At the SG4 level, MgHgTe2 (P3m1) shows a lowest optical phonon at the zone centre (negative if imaginary) of 23.88 cm⁻¹.